Compound & Case & Method & Result \\
\hline
pre-reactive complex for the protonolysis reaction Ta(NH$_2$)$_2$F$_3$ + NH$_3$ → Ta(NH$_2$)$_3$F$_2$ + HF in the gas phase & singlet state & ωB97X-D3(BJ) & Ta-F distance (bond that the reaction breaks) 1.93 Å; Ta-F Mayer bond order (bond that the reaction breaks) 0.90; H-N distance (bond that the reaction breaks) 1.02 Å; H-N Mayer bond order (bond that the reaction breaks) 0.96; Ta-N distance (bond that the reaction forms) 2.37 Å; Ta-N Mayer bond order (bond that the reaction forms) 0.38 \\
gas-phase ligand-exchange reaction TaF$_5$ + In(CH$_3$)$_3$ → Ta(CH$_3$)F$_4$ + In(CH$_3$)$_2$F & - & ωB97X-D3(BJ) & Ta-F distance (reacting bond in the first reactant) 1.85 Å; Ta-F Mayer bond order (reacting bond in the first reactant) 1.07; Hirshfeld charge on the Ta in the first reactant 1.04 e; In-C distance (reacting bond in the second reactant) 2.15 Å; In-C Mayer bond order (reacting bond in the second reactant) 1.03; Hirshfeld charge on the In in the second reactant 0.60 e \\